With r²SCAN, we obtain for tetragonal GeSi3 in P-4m2 (-0.8% biaxial strain parallel to (001)) a strain normal to the (001) plane of 0.577 %.
Calculations on tetragonal magnesium zinc telluride MgZnTe2 in P-4m2 (-4.5% biaxial strain parallel to (001)) with PBEsol yield a strain normal to the (001) plane of 5.127 %.
Calculations on tetragonal magnesium cadmium sulfide MgCdS2 in P-4m2 (+1% biaxial strain parallel to (001)) with PBEsol yield a strain normal to the (001) plane of -1.540 %.
With PBEsol, we obtain for tetra-auricupride (AuCu) (+1% biaxial strain parallel to (001)) a strain normal to the (001) plane of -1.574 %.
Calculations on tetragonal GaBP2 in P-4m2 (+2% biaxial strain parallel to (001)) with PBEsol yield a strain normal to the (001) plane of -1.292 %.
Calculations on InAl2NAs2 in I-4m2 (-1% biaxial strain in the (001) plane) with r²SCAN yield a strain normal to the (001) plane of 1.275 %.
Calculations on tetragonal Zn2STe in P-4m2 (+3% biaxial strain parallel to (001)) with PBEsol yield a strain normal to the (001) plane of -3.689 %.
With PBEsol, we obtain for Al2AsSb in P-4m2 (+0.75% biaxial strain in the (001) plane) a strain normal to the (001) plane of -0.757 %.
With PBEsol, we obtain for Bi2O2Se in I4/mmm (+1.5% biaxial strain in the (001) plane) a strain normal to the (001) plane of -1.116 %.
Calculations on sphalerite (zinc sulphide) (+1.6% biaxial strain parallel to (001)) with PBEsol (remark: doubtful) yield a strain normal to the (001) plane of -1.992 %.
Calculations on B2NP in P-4m2 (-0.5% biaxial strain in the (001) plane) with r²SCAN yield a strain normal to the (001) plane of 0.237 %.
Calculations on tetragonal HfSiC2 in P-4m2 (+1.5% biaxial strain parallel to (001)) with r²SCAN yield a strain normal to the (001) plane of -1.343 %.
Calculations on tetragonal NbSiAs in P4/nmm (-2% biaxial strain parallel to (001)) with PBEsol yield a strain normal to the (001) plane of 1.064 %.
With PBEsol, we obtain for BaCu2S2 in I4/mmm (+1% biaxial strain in the (001) plane) a strain normal to the (001) plane of -0.841 %.
Calculations on CuAu-type InGaP2 (+1% biaxial strain parallel to (001)) with PBEsol yield a strain normal to the (001) plane of -1.009 %.
Calculations on tetragonal scandium indium nitride Sc2InN3 in I4/mmm (-0.75% biaxial strain parallel to (001)) with PBEsol yield a strain normal to the (001) plane of 0.553 %.
With PBEsol, we obtain for tetragonal beryllium sulfate in I-4 (+1% biaxial strain parallel to (001)) a strain normal to the (001) plane of -0.549 %.
With PBEsol, we obtain for tetragonal zinc fluoride (+1% biaxial strain parallel to (001)) a strain normal to the (001) plane of -0.923 %.
Calculations on tetragonal diplatinum silicide (+0.5% biaxial strain parallel to (001)) with PBEsol yield a strain normal to the (001) plane of -0.585 %.
With PBEsol, we obtain for tetragonal Zn2SSe in P-4m2 (+4.5% biaxial strain parallel to (001)) a strain normal to the (001) plane of -5.680 %.
With PBEsol, we obtain for tetragonal AlB2N3 in I-4m2 (-1.6% biaxial strain parallel to (001)) a strain normal to the (001) plane of 0.895 %.
Calculations on tetragonal magnesium zinc oxide MgZnO2 in P4/mmm (+2.4% biaxial strain parallel to (001)) with PBEsol yield a strain normal to the (001) plane of -1.964 %.
Calculations on white tin (tin) (+2.4% biaxial strain parallel to (001)) with PBEsol yield a strain normal to the (001) plane of -2.231 %.
Calculations on tetragonal Si2GeSn in P-4m2 (+2% biaxial strain parallel to (001)) with PBEsol yield a strain normal to the (001) plane of -1.693 %.